Calculated properties

Formula, Symmetry, System, Method, Remark, Result
hydroxylated monoclinic ZrO₂ (-111) facet with 4.5 μ-OH groups per nm², -, "C atom (bonded to 3 H and N; C-N 1.45 Å) of intact adsorbed Zr(NEtMe)4, surface coverage 0.75 nm⁻²", r2SCAN on r2SCAN+rVV10 geometries, a bond of the surface opens, "Bader charge on C in the ground state 0.39 e; final-state partial charge on C from Bader analysis, including the charge of the core hole -0.75 e; number of electrons gained by the adsorbate on core-hole formation from Bader analysis, which overestimates the charge transfer 0.17"
gaseous PH(OMe), -, name: hydrido(methoxo)phosphorus, binary-encounter-Bethe (BEB) theory on Hartree-Fock orbitals with an ωB97M-V threshold, this method missed its lab check, maximum total electron-impact ionization cross section 8.00 Å²
ordered In₀.₂₅Al₀.₇₅As, "P-43m, cubic", "zirconium on the aluminum site, alloy with ordered site occupancies", DFT-HSE06, less sure for a partly filled d or f shell; this method missed its lab check, (+/0) CTL above the VBM 1.33 eV; (+/0) CTL below the CBM 0.82 eV
ordered In₀.₅Al₀.₅P, "P-4m2, tetragonal", "gadolinium on the indium site, growth conditions chosen to minimise the dopant's formation energy, chemical potentials of -3.63 eV (Gd) and -0.69 eV (In) referenced to the elements", r2SCAN with HSE06 band edges, the guest's 4f shell is frozen; not checked against measurements, formation energy in the 0 charge state with the Fermi level at the valence band maximum 1.95 eV; midgap formation energy 1.95 eV
cubic yttrium sesquioxide, -, "silicon on the yttrium site paired with calcium on the yttrium site, charge state 0, C1 symmetry", RPBE at r2SCAN's lattice, -, average Si–O bond length over 4 bonds to the defect Si 1.698 Å
Mg substitution for W at the (114)[1-10] symmetric tilt GB in C11b-type WSi₂, -, 1 solute atom per 0.82 nm², DFT-r2SCAN, not checked against measurements, "ΔW_sep per solute atom (Rice-Wang), solute at the most stable site of either fracture surface, negative for embrittlement -1.98 eV; Δ(2γ_int), solute at its most stable site on either fracture surface -0.39 J/m2; fracture-surface segregation energy, lowest over the sites of both surfaces, relative to substitutional solute in bulk WSi₂ (negative = attractive) -3.39 eV"
"SiH₂Cl₂/AlN(10-10)-(OH,H) with one OH on every top Al and one H on every top N", -, "non-dissociative adsorption, θ = 1.08 nm⁻²", HSE06-D3//r2SCAN+rVV10, "not checked against measurements; the surface is metastable, as it has a lower form", ΔE_ads (negative means binding) -0.72 eV
unsupported slab model of β-Ga₂O₃(001) built from 5 cation layers of the C2/m crystal, -, "clean slab, indexed to a 12.2 × 3.0 × 5.8 Å bulk cell", one-shot HSE06 on r2SCAN+rVV10 orbitals and geometries, not checked against measurements; the k-mesh can miss a band edge, "electron affinity (EA) from the bulk conduction band minimum, higher-vacuum-level face 6.40 eV"